hafnium dioxide, O PKA, monoclinic baddeleyite structure, axes a < b < c, β = 99°, bonded to 4 Hf, 192-atom cell at 0 K, kicked about 3° off [-100], 43° from pointing at a bonded neighbour, on a line that passes 1.2 Å from the O atom 2.2 Å ahead, one trajectory after a recoil of 20.6 eV
functional: r2SCAN molecular dynamics
remark: may be off, as a trajectory didn't conserve energy well
excess potential energy over the defect-free crystal at t = 2.88 fs: 1.49 eV
excess potential energy over the defect-free crystal at t = 3.62 fs: 2.44 eV
excess potential energy over the defect-free crystal at t = 5.99 fs: 6.59 eV
excess potential energy over the defect-free crystal at t = 8.77 fs: 10.01 eV
excess potential energy over the defect-free crystal at t = 13.15 fs: 9.43 eV
excess potential energy over the defect-free crystal at t = 19.08 fs: 10.90 eV

α-cristobalite SiO2(101) with 4.9 single silanols per nm², band of the O-H stretch of weakly hydrogen-bonded OH bonded to Si (the lower in wavenumber of 2 such; one mode per cell) at the reacting site after the step Hf-O-H* + HfCl4 → Hf-O-HfCl3* + HCl (earlier: HfCl4 binds at O-H and loses Cl as HCl, then H2O replaces the grafted group's Cl with OH, releasing HCl (three times)), 1.6 nm² cell
functional: rev-vdW-DF2
remark: not checked against measurements; the product may have lower forms
out-of-plane IR intensity per cell: 170 km/mol

non-crystalline InGaZnO₄ formed by cooling at 270 kelvin per picosecond, Zn atom (bonded to 4 O; 3.59 Å from the defect) at an O vacancy (charge +2; the missing O was bonded to 3 In; nearest metals In at 2.3 Å, In at 2.5 Å, In at 2.7 Å, In at 3.2 Å and Ga at 3.5 Å)
functional: LAK on r2SCAN geometries
remark: such values missed their lab check; a learned potential made the glass
C_Q(⁶⁷Zn): 24.6 MHz

rutile iridium(IV) oxide
functional: r2SCAN + SOC + Boltzmann transport
remark: the same calculation in r2SCAN missed its lab check
ρa(373 K), phonon-limited: 16.8 uOhm cm
phonon-limited electrical resistivity along c at 373 K: 27.3 uOhm cm
directionally averaged electron-phonon resistivity at 373 K: 19.3 uOhm cm